Simulation summary

Crystal	Case	Method	Remark	Reaction barrier from the adsorbed state [eV]	ETS − E(separated reactants) [eV]
methylated amorphous SiO2 as a model for SiOCH, with 2.8 Si–CH3 nm⁻² and 1.4 OH nm⁻²	reaction O-H* + MoCp2H2 → O-MoH2(C5H5)* + CpH (MoCp2H2 = bis(cyclopentadienyl)dihydridomolybdenum), 1.45 nm² cell	rev-vdW-DF2//r²SCAN+rVV10	r2SCAN+rVV10 missed its lab check on barriers; one patch of a glass that a learned potential made; the slab may have a lower form	1.71	0.90